Calculated properties

| Crystal | Space group | Functional | Theoretical Eg (direct) [eV] |
|---|---|---|---|
| SnMoSe5 | Pca21 | r²SCAN+rVV10 | 0.86 |
| BaSb2F12 | P-1 | HSE06 | 7.38 |